Q: What does PBEsol on HSE06 geometries give for Mn on Hf's site in monoclinic HfO2 [P21/c] (charge -2, spin 5/2, about C1 symmetry, nucleus: O with 3 Hf at 2.09 to 2.15 Å and 1 Mn at 2.44 Å, 2.44 Å from the atom with the most spin)?
A: The ¹⁷O isotropic hyperfine coupling constant is -5.42 MHz, the ¹⁷O anisotropic HFCC A_aniso (A∥ = A_iso + 2A_aniso) is -1.17 MHz, the ¹⁷O quadrupolar coupling constant CQ is 1.31 MHz and the Voronoi atomic spin population ρ is 0.039 electrons.

Q: What does HSE06 give for Cu in an interstitial position paired with a C-on-O substitution in alpha-quartz SiO2 [P3_221, #154] (charge +1, spin 1, about C1 symmetry, nucleus: O with 2 Si at 1.65 to 1.66 Å and 1 Cu at 2.11 Å, 3.56 Å from the atom with the most spin) (remark: the ground state is unsure)?
A: The ¹⁷O isotropic hyperfine coupling constant is -4.27 MHz, the ¹⁷O anisotropic HFCC A_aniso (A∥ = A_iso + 2A_aniso) is -1.39 MHz, the Voronoi atomic spin population ρ is 0.015 electrons, the atomic s spin population ρs (PAW sphere) is 0.001 electrons and the p-projected spin magnetization within the atom's PAW sphere is 0.011 electrons.

Task: estimate the DD-PBE0 on HSE06 geometries result for a vacancy on the Al sublattice paired with a N-on-O substitution in α-Al2O3 [R-3c, #167] (charge -3, spin 1/2, about C1 symmetry, nucleus: O with 4 Al at 1.83 to 1.97 Å, 2.67 Å from the atom with the most spin).
Answer: ¹⁷O isotropic hyperfine coupling constant -8.97 MHz, ¹⁷O anisotropic HFCC A_aniso (A∥ = A_iso + 2A_aniso) -2.84 MHz, ¹⁷O quadrupolar coupling constant CQ 2.19 MHz and Voronoi atomic spin population ρ 0.016 electrons